Task: estimate the r2SCAN meta-GGA result for germanium ditelluride in P-3m1 (wavelength: 633, thickness: 10).
Answer: minimum plasma energy over polarizations 7.70 eV, second-largest principal plasma energy ħω_p as a fraction of the largest 0.85, reflectivity at 633 nm 89 %, LSPR quality factor −ε′/ε″ (λ = 633 nm) 3.30, CIE L* 90 and redness (a*) 6

Q: What does r2SCAN meta-GGA give for ordered Zr0.5Ti0.5N in P4/mmm?
A: The minimum plasma energy over polarizations is 7.72 eV, the second-largest principal plasma energy ħω_p as a fraction of the largest is 1, the fraction of incident solar radiation absorbed by a flat surface is 22 %, the light transmittance τv of a layer of thickness 10 nm under daylight illumination is 73 %, the LSPR quality factor −ε′/ε″ (λ = 633 nm) is 4.65 and the reflectivity at 633 nm is 89 %.

Q: What does r2SCAN meta-GGA give for KTa2Te4 in C2/m (wavelength: 1550, thickness: 10)?
A: The minimum plasma energy over polarizations is 0.99 eV, the second-largest principal plasma energy ħω_p as a fraction of the largest is 0.53, the reflectivity at 1550 nm is 40 %, the LSPR quality factor −ε′/ε″ (λ = 1550 nm) is 0.00, the CIE L* is 63 and the redness (a*) is 1.

Q: What does DFT (PBEsol) give for Y2Te in I4/mmm (wavelength: 633, thickness: 10)?
A: The minimum plasma energy over polarizations is 2.09 eV, the second-largest principal plasma energy ħω_p as a fraction of the largest is 1, the reflectivity at 633 nm is 54 %, the LSPR quality factor −ε′/ε″ (λ = 633 nm) is 0.23, the CIE L* is 76 and the redness (a*) is -2.

Task: estimate the r2SCAN meta-GGA result for La2ON in R-3m.
Answer: minimum plasma energy over polarizations 5.21 eV, second-largest principal plasma energy ħω_p as a fraction of the largest 1, fraction of incident solar radiation absorbed by a flat surface 38 %, light transmittance τv of a layer of thickness 10 nm under daylight illumination 95 %, LSPR quality factor −ε′/ε″ (λ = 633 nm) 2.96 and reflectivity at 633 nm 72 %

Q: What does DFT (PBEsol) give for BaGe2In2 in P-3m1 (wavelength: 555, thickness: 200)?
A: The minimum plasma energy over polarizations is 1.45 eV, the second-largest principal plasma energy ħω_p as a fraction of the largest is 1, the reflectivity at 555 nm is 56 %, the LSPR quality factor −ε′/ε″ (λ = 555 nm) is 0.00, the CIE L* is 79 and the redness (a*) is -4.

Task: estimate the DFT (PBEsol) result for GeLi2Pd in F-43m (wavelength: 633, thickness: 10).
Answer: minimum plasma energy over polarizations 7.36 eV, second-largest principal plasma energy ħω_p as a fraction of the largest 1, spectral width of the transparent region above the lowest plasmon frequency 0.00 eV, reflectivity at 633 nm 90 %, LSPR quality factor −ε′/ε″ (λ = 633 nm) 5.12 and CIE L* 91

Task: estimate the DFT (PBEsol) result for C15b Cu5Zr (wavelength: 633, thickness: 10).
Answer: minimum plasma energy over polarizations 3.92 eV, second-largest principal plasma energy ħω_p as a fraction of the largest 1, reflectivity at 633 nm 63 %, LSPR quality factor −ε′/ε″ (λ = 633 nm) 0.27, CIE L* 81 and redness (a*) 4

Q: What does DFT (PBEsol) give for Ge3Ni5 in C2/c (wavelength: 250, thickness: 10)?
A: The minimum plasma energy over polarizations is 3.12 eV, the second-largest principal plasma energy ħω_p as a fraction of the largest is 1, the reflectivity at 250 nm is 47 %, the LSPR quality factor −ε′/ε″ (λ = 250 nm) is 0.00, the CIE L* is 75 and the redness (a*) is 2.

Task: estimate the DFT (PBEsol) result for Ge5La8Te in I-4 (wavelength: 633, thickness: 10).
Answer: minimum plasma energy over polarizations 1.77 eV, second-largest principal plasma energy ħω_p as a fraction of the largest 0.91, reflectivity at 633 nm 47 %, LSPR quality factor −ε′/ε″ (λ = 633 nm) 0.00, CIE L* 75 and redness (a*) -1

Task: estimate the r2SCAN meta-GGA result for CMn6NZn2 in P4/mmm (wavelength: 633, thickness: 10).
Answer: minimum plasma energy over polarizations 2.65 eV, second-largest principal plasma energy ħω_p as a fraction of the largest 1, reflectivity at 633 nm 46 %, LSPR quality factor −ε′/ε″ (λ = 633 nm) 0.00, CIE L* 75 and redness (a*) -1

Q: What does DFT (PBEsol) give for Mo7Zr in P4/mmm (wavelength: 633, thickness: 10)?
A: The minimum plasma energy over polarizations is 6.74 eV, the second-largest principal plasma energy ħω_p as a fraction of the largest is 1, the reflectivity at 633 nm is 65 %, the LSPR quality factor −ε′/ε″ (λ = 633 nm) is 0.15, the CIE L* is 84 and the redness (a*) is -1.

Task: estimate the DFT (PBEsol) result for AlB6V2 in P6/mmm (wavelength: 633, thickness: 10).
Answer: minimum plasma energy over polarizations 3.78 eV, second-largest principal plasma energy ħω_p as a fraction of the largest 1, reflectivity at 633 nm 57 %, LSPR quality factor −ε′/ε″ (λ = 633 nm) 0.15, CIE L* 79 and redness (a*) 0.00

Task: estimate the r2SCAN meta-GGA result for C2SiTi4 in Cmcm (wavelength: 633, thickness: 10).
Answer: minimum plasma energy over polarizations 1.94 eV, second-largest principal plasma energy ħω_p as a fraction of the largest 0.96, reflectivity at 633 nm 50 %, LSPR quality factor −ε′/ε″ (λ = 633 nm) 0.00, CIE L* 74 and redness (a*) 1

Q: What does r2SCAN meta-GGA give for Al3CoCu in P3m1 (wavelength: 633, thickness: 10)?
A: The minimum plasma energy over polarizations is 3.82 eV, the second-largest principal plasma energy ħω_p as a fraction of the largest is 1, the reflectivity at 633 nm is 37 %, the LSPR quality factor −ε′/ε″ (λ = 633 nm) is 0.00, the CIE L* is 69 and the redness (a*) is 1.

Q: What does DFT (PBEsol) give for B2Ir3Sc in P6/mmm (wavelength: 633, thickness: 10)?
A: The minimum plasma energy over polarizations is 3.78 eV, the second-largest principal plasma energy ħω_p as a fraction of the largest is 1, the reflectivity at 633 nm is 46 %, the LSPR quality factor −ε′/ε″ (λ = 633 nm) is 0.00, the CIE L* is 74 and the redness (a*) is -1.